We ran B3LYP on ordered Cd0.2Mg0.8O (I-4m2) (+0.8% biaxial strain in the (001) plane) and found that its computed bandgap energy is 3.8 eV.
We ran DFT (LDA) on ordered Ga0.25Al0.75N (P3m1) (remark: doubtful: it includes the strain energy of another functional's geometry) and found that its E_f is -1.7 eV per atom.
When SrCaTi2O6 (P4/mmm) is calculated with PW91 (remark: doubtful: it includes the strain energy of another functional's geometry), the E_f is -3.3 eV per atom.
We ran mBJ on CuNbO3 (R-3) and found that its computed bandgap energy is 1.0 eV. Experimentally, CuNbO3 (phase not stated) has a band gap of 2.0 eV (approximate).